First-principles data

Compound; Symmetry; Case; Theory; Remark; Result
NbBS; R-3m; (0001) surface, ending in S over Nb; r2SCAN+rVV10; -; "work of cleavage 25.9 meV Å⁻²; mean tensile surface stress (τ_11 + τ_22)/2 0.0 N/m"
samarium cobalt oxide (SmCoO3); Pnma, orthorhombic; (100) face, terminated by 2 O, with Sm beneath, from the bulk band edges; hybrid DFT (HSE06); 4f levels left out; IP 7.4 eV
InGaZnO4; P2/m; Al on Ga's site next to a vacancy of Zn, an ordered alloy; hybrid DFT (HSE06); Al_Ga–v_Zn can rearrange into a lower defect; binding energy of the complex (energy released on pairing) for (Al_Ga–v_Zn)⁻² from Al_Ga⁰ + v_Zn⁻² 0.06 eV
zinc-blende GaAs; F-43m; Ga on As's site next to N on As's site; DFT (r2SCAN); -; "(0/+1) thermodynamic transition level above the valence band edge -0.01 eV; acceptor ionization energy (-1/0) 0.29 eV; (-2/-1) thermodynamic transition level above the valence band edge 0.61 eV"
L-Mg2NF; -; (101) face, F-terminated, with Mg beneath, from the bulk band edges; DFT (r2SCAN); -; IP 3.8 eV
CrF5; Pbcm; (110) surface, ending in F over 2 F; r2SCAN+U+rVV10; -; computed surface band gap 1.08 eV
Sr2FeIr intermetallic; R3m, rhombohedral; -; r2SCAN+rVV10; -; "E_exfol 43.0 meV Å⁻²; layer exfoliation energy (ΔE_exf) 164 meV per atom; single-layer electronic density of states at the Fermi energy 0.72 per eV per atom; Φ_monolayer 2.96 eV; overall nucleus-to-nucleus thickness of the 2D sheet 4.05 Å"
ScAsS3; Pnma, orthorhombic; (103) face, S-terminated, with As, S, 2 S, S, ScS and ScAs beneath, from the bulk band edges; hybrid DFT (HSE06); -; electron affinity (EA) 4.6 eV
FeSi-type ZrSb; -; (111) face, terminated by a half layer of Sb, with Zr beneath and, on the other side, terminated by a half layer of Sb, with 3 Zr beneath; DFT (r2SCAN); -; "surface energy averaged over both terminations 1.32 J m⁻²; average isotropic surface stress (positive = tensile) 0.9 N/m"
GaAgTeS; I212121, orthorhombic; missing tellurium atom; hybrid DFT (HSE06); further charges may be stable; "(0/+2) thermodynamic transition level above the valence band edge 0.46 eV; (0/+2) thermodynamic transition level below the conduction band edge 1.12 eV; (-2/0) thermodynamic transition level above the valence band edge 1.11 eV; (-2/0) thermodynamic transition level below the conduction band edge 0.48 eV"
RuPSe; P21/c, monoclinic; bromine incorporated on the selenium sublattice; r2SCAN with HSE06 band edges; -; "(0/+1) thermodynamic transition level above the valence band edge 0.49 eV; donor ionization energy (0/+1) 0.33 eV; acceptor ionization energy (-1/0) 0.71 eV; (-1/0) thermodynamic transition level below the conduction band edge 0.11 eV"
chalcopyrite MgGeP2; -; missing germanium atom; r2SCAN with HSE06 band edges; further charges may be stable; emission bandwidth at 300 K for electron capture by a center of charge +1 0.40 eV
Bi2O2BrCl; P4mm; -; r2SCAN+rVV10; -; "E_exfol 22.1 meV Å⁻²; layer exfoliation energy (ΔE_exf) 56 meV per atom; ΔV_vac across the monolayer 0.02 eV"
magnesium zinc oxide (Mg3ZnO4); P4/mmm, tetragonal; interstitial zinc; r2SCAN with HSE06 band edges; further charges may be stable; "(+1/+2) thermodynamic transition level above the valence band edge 3.72 eV; (+1/+2) thermodynamic transition level below the conduction band edge 0.80 eV; (0/+1) thermodynamic transition level above the valence band edge 4.00 eV; donor ionization energy (0/+1) 0.53 eV"
Ge4SeS3; P-1, triclinic; missing sulfur atom, Wyck. 2i, x/a = 0.3, y/b = 0.81, z/c = 0.85; r2SCAN+rVV10 with HSE06 band edges; further charges may be stable; "(0/+2) thermodynamic transition level above the valence band edge 0.41 eV; (0/+2) thermodynamic transition level below the conduction band edge 1.22 eV; (-2/0) thermodynamic transition level above the valence band edge 0.84 eV; (-2/0) thermodynamic transition level below the conduction band edge 0.79 eV"
barium nickel rhodium silicide (Ba2NiRhSi2); P-4m2, tetragonal; -; r2SCAN+rVV10; -; "first-neighbor distance r(Ni–Si) 2.33 Å; first-neighbor distance r(Rh–Si) 2.33 Å; first-neighbor distance r(Ba–Si) 3.33 Å"